compound; symmetry; method; ΔE (vs. P3121 phase) [meV per atom]
BeF2; #225; LDA; 760.7